Computed values

Compound; Space group; Method; Remark; Result
RbMoF6; R-3; hybrid DFT (HSE06); without LO-TO splitting; highest-frequency Γ mode without LO–TO splitting 688 cm-1
ScHfN2; P63/mmc; PET-OMat-S (machine-learned potential); -; Debye characteristic temperature from elastic data 584.4 K